DFT results

compound & symmetry & case & method & electron affinity [eV] \\
\hline
CaAsTe$_3$ & R-3 & atomically thin sheet, 3 layers & optB88-vdW & 5.07 \\
BiTlCl$_4$ & Cmmm & (010) slab, 20.2 Å film & PBEsol & 4.85 \\